Calculated properties

Q: What does PET-OMat-S (machine-learned potential) give for orthorhombic lead cadmium tin sulfide (PbCdSn$_2$S$_4$) (space group Imma)?
A: The minimum optical phonon frequency ω$_{min}$ at the Γ point (imaginary modes negative) is -27.38 cm-1.

Task: estimate the DFT-PBEsol result for tetragonal NaMnAsO$_4$ (space group I$\bar{4}$).
Answer: minimum optical phonon frequency ω$_{min}$ at the Γ point (imaginary modes negative) 114.9 cm-1

Task: estimate the EAM (force field) result for trigonal intermetallic Ni$_2$Cu$_4$Al$_9$ (space group P$\bar{3}$m1).
Answer: minimum optical phonon frequency ω$_{min}$ at the Γ point (imaginary modes negative) 36.11 cm-1

Task: estimate the PET-OMat-S (machine-learned potential) result for SrAuP (space group I-4m2).
Answer: minimum optical phonon frequency ω$_{min}$ at the Γ point (imaginary modes negative) 56.38 cm-1

Task: estimate the rVV10 result for rhombohedral carbonyl sulphide (space group R3m) (at a pressure of 1 GPa).
Answer: minimum optical phonon frequency ω$_{min}$ at the Γ point (imaginary modes negative) 126.0 cm-1

Q: What does DFT-r2SCAN give for MgAlAsSe (space group R3m)?
A: The minimum optical phonon frequency ω$_{min}$ at the Γ point (imaginary modes negative) is 66.45 cm-1.

Task: estimate the DFT-PBEsol result for cubic iridium germanide (IrGe$_2$) (space group Fm$\bar{3}$m).
Answer: minimum optical phonon frequency ω$_{min}$ at the Γ point (imaginary modes negative) 169.9 cm-1

Q: What does PET-OMat-S (machine-learned potential) give for cubic intermetallic TiCoBi (space group F$\bar{4}$3m)?
A: The minimum optical phonon frequency ω$_{min}$ at the Γ point (imaginary modes negative) is 201.2 cm-1.

Q: What does DFT-HSE06 give for cubic intermetallic NbIr$_2$ (space group Fd$\bar{3}$m)?
A: The minimum optical phonon frequency ω$_{min}$ at the Γ point (imaginary modes negative) is -116.3 cm-1.

Task: estimate the DFT-PBEsol result for monoclinic intermetallic Ba$_2$Ni$_2$Sn (space group C2/c).
Answer: minimum optical phonon frequency ω$_{min}$ at the Γ point (imaginary modes negative) 59.82 cm-1

Q: What does PET-OMat-S+D3(BJ) (machine-learned potential) give for monoclinic C$_5$H$_8$Cl$_8$V$_2$O$_5$ (space group P2$_1$/c)?
A: The minimum optical phonon frequency ω$_{min}$ at the Γ point (imaginary modes negative) is 31.11 cm-1.

Task: estimate the DFT-PBEsol result for V3Mo5 (space group Im-3m).
Answer: minimum optical phonon frequency ω$_{min}$ at the Γ point (imaginary modes negative) 188.0 cm-1

Q: What does DFT-r2SCAN give for MoIrCo3Ni3 (space group P-4m2) (remark: doubtful)?
A: The minimum optical phonon frequency ω$_{min}$ at the Γ point (imaginary modes negative) is 127.8 cm-1.

Task: estimate the BEEF-vdW result for tetragonal strontium orthoplumbate (space group I4/mmm).
Answer: minimum optical phonon frequency ω$_{min}$ at the Γ point (imaginary modes negative) -55.81 cm-1

Task: estimate the MACE-MPA-0 (machine-learned potential) result for rhombohedral titanium iridium nickel silicide (Ti$_3$IrNi$_3$Si$_5$) (space group R3m).
Answer: minimum optical phonon frequency ω$_{min}$ at the Γ point (imaginary modes negative) 11.65 cm-1

Task: estimate the WC result for tetragonal magnesium tin telluride (Mg$_2$SnTe$_4$) (space group I$\bar{4}$2m).
Answer: minimum optical phonon frequency ω$_{min}$ at the Γ point (imaginary modes negative) 47.10 cm-1

Task: estimate the MACE-MPA-0 (machine-learned potential) result for ZrCoNi6 (space group P4/mmm).
Answer: minimum optical phonon frequency ω$_{min}$ at the Γ point (imaginary modes negative) 116.3 cm-1

Task: estimate the EAM (force field) result for orthorhombic intermetallic FePt$_3$Ni$_4$ (space group Immm).
Answer: minimum optical phonon frequency ω$_{min}$ at the Γ point (imaginary modes negative) 87.66 cm-1

Q: What does SevenNet-0 (machine-learned potential) give for Cs2AuP (space group Cmcm) (remark: doubtful: it relaxed to a cell whose proportions differ from the given one's by over 8%)?
A: The minimum optical phonon frequency ω$_{min}$ at the Γ point (imaginary modes negative) is 32.69 cm-1.

Task: estimate the rigid-ion Morse (force field) result for monoclinic Al$_4$SiO$_8$ (space group C2/m).
Answer: minimum optical phonon frequency ω$_{min}$ at the Γ point (imaginary modes negative) -89.85 cm-1

Task: estimate the DFT-HSE06 result for tetragonal rhenium ruthenium antimonide (ReRu$_2$Sb) (space group I4/mmm).
Answer: minimum optical phonon frequency ω$_{min}$ at the Γ point (imaginary modes negative) -30.49 cm-1

Q: What does DFT-PBEsol give for orthorhombic intermetallic Zn$_5$Ir$_6$Al (space group Immm)?
A: The minimum optical phonon frequency ω$_{min}$ at the Γ point (imaginary modes negative) is 49.61 cm-1.

Task: estimate the PET-OMat-S (machine-learned potential) result for hexagonal NaGeBi (space group P6$_3$mc).
Answer: minimum optical phonon frequency ω$_{min}$ at the Γ point (imaginary modes negative) 21.21 cm-1

Q: What does r2SCAN+D3(BJ) give for triclinic C$_8$H$_{10}$ClN$_3$O (space group P$\bar{1}$) (at a pressure of 0.5 GPa)?
A: The minimum optical phonon frequency ω$_{min}$ at the Γ point (imaginary modes negative) is 49.46 cm-1.